compound, symmetry, case, method, remark, result
HfHCp(NH)Cl adsorbed on Hf/N-terminated HfN(100), -, -, rev-vdW-DF2, -, "d(Hf_ads–N_surf), shortest 2.30 angstrom; shortest adsorbate-surface Hf-Hf bond length 3.19 angstrom; d(Cl_ads–Hf_surf), shortest 2.59 angstrom; d(H_ads–Hf_surf), shortest 1.94 angstrom; d(N_ads–Hf_surf), shortest 2.04 angstrom; largest Hf-C bond length inside the adsorbate 2.52 angstrom"
platinum, #225, "[010] step on the (100) surface, no reconstruction, monolayer-high, from the (701) vicinal surface with 13.7 Å wide terraces", LDA on rescaled PBEsol geometries, "rough, as it depends on the slab's thickness; such dipoles came out smaller than the few measured ones", electric dipole moment of one repeat length of step (positive for work function change ΔΦ < 0) 0.148 D
"vacancy-compensated In-doped Pca2₁ ZrO₂, In on 6.25% of cation sites and vacancies on 1.56% of O sites", -, "film orientation (001), 0% biaxial strain, single quasi-random Zr₃₀In₂O₆₃ supercell, lowest unconstrained path located for switching 32 formula units", HSE06 on r²SCAN+rVV10 geometries, not checked against measurements; its saddle is one of uniform reversal, ΔEsw (switching barrier) 31.0 meV per formula unit
bilayer of GaSe-type GaInSe2 (Se-Ga-In-Se from the bottom) on SnSe2 in AbC AccA stacking, -, "stacking listed bottom to top, anions in uppercase, layers strained to a common in-plane lattice constant", rev-vdW-DF2 with spin-orbit coupling, not checked against measurements, "vacuum-aligned VBM (upper-side vacuum as zero, at 0.21 of the Γ-to-K path) -6.041 eV; contribution of layer 1 from the bottom to the valence band maximum 22 %; contribution of layer 2 from the bottom to the valence band maximum 78 %; CBM at M vs. vacuum (top surface) -5.578 eV; contribution of layer 1 from the bottom to the conduction band minimum 95 %; contribution of layer 2 from the bottom to the conduction band minimum 5 %"
VSi2, P6222, "C40 structure, in shear on (0001) along [01-10], other stresses relaxed", r2SCAN meta-GGA, -, "d(Si–Si) (most elongated Si–Si bond, shear strain γ = 17.5%) 2.623 angstrom; d(Si–Si) (most elongated Si–Si bond, shear strain γ = 21%) 2.655 angstrom; d(Si–Si) (most elongated Si–Si bond, shear strain γ = 22.8%) 2.656 angstrom; d(Si–Si) (most elongated Si–Si bond, shear strain γ = 24.5%) 2.609 angstrom"
amorphous In-Ga-Zn oxide (In:Ga:Zn = 1:2:1), -, "Ga atom (neighbours O at 1.84, 1.90 and 1.96 Å; nearest metal Zn at 3.18 Å; 1.79 Å from the defect) with the most spin in its sphere at an O vacancy holding one H (charge 0; as H on metal; the missing O was bonded to 1 In, 1 Ga and 1 Zn; nearest metals Ga at 1.8 Å, Zn at 2.2 Å, In at 2.5 Å, Zn at 3.2 Å and Ga at 3.2 Å)", HSE06 on r²SCAN geometries, not checked against measurements; a learned potential made the glass; this method's Ga and In couplings were 30 to 70% too small in two measured radicals; the isotropic part lacks core polarization; this form is never the stable one in HSE06, ⁶⁹Ga isotropic hyperfine coupling constant 2943 MHz; smallest-magnitude principal component of the ⁶⁹Ga HFC tensor 2879 MHz; principal ⁶⁹Ga hyperfine coupling constant of intermediate magnitude 2880 MHz; ⁶⁹Ga hyperfine principal value (largest in magnitude) 3069 MHz
boron nitride, -, "B knock-on, hexagonal BN structure, bonded to 3 N, 192-atom cell at 0 K, at r2SCAN+rVV10's lattice, kicked about 3° off [0001], 88° from pointing at a bonded neighbour, on a line that passes 0.2 Å from the N atom 3.2 Å ahead, one trajectory after a recoil of 39.1 eV", r2SCAN meta-GGA, not checked against measurements, trajectory's peak potential energy above that of the defect-free crystal 29.41 eV
InGaZnO4 (R3m) with Ta on 11.1% of the Zn sites (1.4×10²¹ cm⁻³), -, "crystal with Ga and Zn in separate layers, periodic array of neutral dopants, at the undoped r2SCAN lattice, site symmetry m, no spin-orbit coupling", TASK on r²SCAN geometries, "not checked against measurements; another form is close in energy, and other methods may prefer it", "average energy of the third-lowest majority-spin Ta-d-derived state in the conduction band, referenced to the valence band maximum 6.17 eV; bottom of the third-lowest majority-spin Ta d level in the conduction band (above the valence band edge) 5.90 eV; top of the third-lowest majority-spin Ta d level in the conduction band (above the valence band edge) 6.36 eV; filling of the third-lowest majority-spin Ta d level in the conduction band 0.0 %; share on Ta of the third-lowest majority-spin Ta d level in the conduction band 42 %"
"one Pt atom on free-standing pristine monolayer 1H-WSe2, at 6% biaxial tension", -, -, rev-vdW-DF2 on r²SCAN+rVV10 geometries, not checked against measurements, "Eb for penetration through the sheet, from the most stable site 1.09 eV"
Re diffusion in bulk hcp Ru, -, -, RPBE, the same calculation in r2SCAN missed its lab check, "Arrhenius activation energy for diffusion, including any point-defect formation term 4.95 eV"
"rearranged form of fluorinated wurtzite ZnO(10-10), with F", -, "recoil ejection of Zn from the surface, kick along the outward normal to the Zn atom, which has 4 Zn-F and 1 Zn-O bonds to the surface and lies 1.34 Å below the highest atom, 1.34 nm² cell at 0 K, one trajectory after a recoil of 4.854 eV, the departing fragment being the kicked atoms with any ligands that hung on them, less any that have broken away", r²SCAN molecular dynamics, "may be off, as the trajectory didn't conserve energy well", "E_kin,n of the outgoing fragment at 15.32 fs 3.56 eV; E_kin,n of the outgoing fragment at 33 fs 2.35 eV; E_kin,n of the outgoing fragment at 50.99 fs 1.81 eV; E_kin,n of the outgoing fragment at 74.99 fs 1.15 eV; E_kin,n of the outgoing fragment at 104.99 fs 0.80 eV; E_kin,n of the outgoing fragment at 152.99 fs 0.25 eV"
a-In–Ga–Zn–O with cation ratio In:Ga:Zn = 2:3:1, -, "O atom (bonded to 2 In and 2 Ga; to 1 In and 2 Ga without the defect; 2.54 Å from the defect) at interstitial H (charge -1; as H on metal; nearest metals Ga at 1.5 Å, Ga at 2.5 Å, Ga at 2.7 Å, In at 2.9 Å and In at 3.2 Å)", HSE06 on r²SCAN geometries, such values missed their lab check; a learned potential made the glass; usually not the lowest form at this charge, C_Q (e²qQ/h) of ¹⁷O 3.82 MHz